{"formula": "rhombohedral B2PSb", "sg": "R3m", "case": "at 4 GPa", "xc": "r2SCAN", "lowest q = 0 optical phonon frequency ν_opt (minus sign if imaginary) [cm^-1]": 154.8, "directionally averaged lattice thermal conductivity κL at 300 K [W/m-K]": 179.9, "κL perpendicular to c at 300 K [W/m-K]": 197.2, "lattice contribution to the c-axis thermal conductivity at 300 K [W/m-K]": 145.4, "mean κ_lat of the monoisotopic crystal at T = 300 K [W/m-K]": 226.4}
{"formula": "tetragonal calcium rhodium manganese silicide CaRhMnSi2", "sg": "I-4m2", "xc": "HSE06", "remark": "doubtful", "lowest q = 0 optical phonon frequency ν_opt (minus sign if imaginary) [cm^-1]": 167.6}
{"formula": "Zn8Al", "sg": "I4/mmm", "xc": "SevenNet-l3i5 (machine-learned potential)", "lowest q = 0 optical phonon frequency ν_opt (minus sign if imaginary) [cm^-1]": 67.10}
{"formula": "orthorhombic gallium aluminum antimonide GaAlSb2", "sg": "Pmm2", "xc": "r2SCAN", "lowest q = 0 optical phonon frequency ν_opt (minus sign if imaginary) [cm^-1]": 47.36, "directionally averaged lattice thermal conductivity κL at 300 K [W/m-K]": 35.35, "mean κ_lat of the monoisotopic crystal at T = 300 K [W/m-K]": 36.03}
{"formula": "monoclinic aluminum gallium telluride AlGaTe2", "sg": "Cm", "xc": "rVV10", "lowest q = 0 optical phonon frequency ν_opt (minus sign if imaginary) [cm^-1]": 40.28}
{"formula": "rock-salt ZrC", "sg": "Fm-3m", "case": "+2% uniaxial strain along [111], other dimensions held", "xc": "SG4", "lowest q = 0 optical phonon frequency ν_opt (minus sign if imaginary) [cm^-1]": 424.4}
{"formula": "hexagonal Ta3N2S", "sg": "P63/mmc", "xc": "MACE-MPA-0 (machine-learned potential)", "lowest q = 0 optical phonon frequency ν_opt (minus sign if imaginary) [cm^-1]": 30.65}
{"formula": "orthorhombic aluminum niobium oxide AlNbO4", "sg": "Cmmm", "case": "on the lattice of TiNbO4", "xc": "r2SCAN", "lowest q = 0 optical phonon frequency ν_opt (minus sign if imaginary) [cm^-1]": -74.12}
{"formula": "hexagonal YHBrI", "sg": "P63mc", "case": "+2% uniaxial strain along [0001]", "xc": "rVV10", "lowest q = 0 optical phonon frequency ν_opt (minus sign if imaginary) [cm^-1]": 14.85}
{"formula": "TiOsIrAl", "sg": "F-43m", "xc": "PET-OMAD-S (machine-learned potential)", "lowest q = 0 optical phonon frequency ν_opt (minus sign if imaginary) [cm^-1]": 180.3}
{"formula": "tetragonal indium aluminum phosphide InAlP2", "sg": "P-4m2", "xc": "PBEsol", "lowest q = 0 optical phonon frequency ν_opt (minus sign if imaginary) [cm^-1]": 59.70}
{"formula": "orthorhombic BrF5", "sg": "Cmc21", "case": "at 4.5 GPa", "xc": "rVV10", "lowest q = 0 optical phonon frequency ν_opt (minus sign if imaginary) [cm^-1]": -68.26}
{"formula": "hexagonal lanthanum platinum palladium phosphide La2PtPdP2", "sg": "P-6m2", "xc": "PBEsol", "lowest q = 0 optical phonon frequency ν_opt (minus sign if imaginary) [cm^-1]": 44.50}
{"formula": "BeMgSe2", "sg": "P-4m2", "xc": "MACE-MPA-0 (machine-learned potential)", "lowest q = 0 optical phonon frequency ν_opt (minus sign if imaginary) [cm^-1]": 101.0}
{"formula": "tetragonal Zn4S2SeTe", "sg": "I-42m", "xc": "PBEsol", "lowest q = 0 optical phonon frequency ν_opt (minus sign if imaginary) [cm^-1]": 72.14}
{"formula": "trigonal GeSi2", "sg": "P-3m1", "case": "-1.5% biaxial strain in the (0001) plane", "xc": "r2SCAN", "lowest q = 0 optical phonon frequency ν_opt (minus sign if imaginary) [cm^-1]": 81.36, "directionally averaged lattice thermal conductivity κL at 300 K [W/m-K]": 81.31, "κL perpendicular to c at 300 K [W/m-K]": 89.96, "lattice contribution to the c-axis thermal conductivity at 300 K [W/m-K]": 63.99, "mean κ_lat of the monoisotopic crystal at T = 300 K [W/m-K]": 95.25}